First-principles data

Crystal  Symmetry  System  Theory  Computed direct gap E_g,dir [eV]  Elastic strain energy [meV per atom]  σ_uniaxial (tensile > 0) [GPa]
ordered Hg₀.₄Zn₀.₆S  No. 160  +1% uniaxial strain along [11-20]  HSE  1.556  0.462  0.661